Computed values

LaNi5B2 (Immm, No. 71) | r²SCAN | reflectance at 450 nm 56 % | reflectance at 550 nm 61 % | reflectance at 633 nm 63 % | reflectance at 650 nm 63 %
NpHI2 (Cm, No. 8) | r2SCAN+rVV10 | hole density-of-states effective mass 20 mₑ | effective density of states at the valence band edge at 300 K 2.2e+21 cm⁻³ | energy offset ΔE to the next same-spin valence band 0.00 eV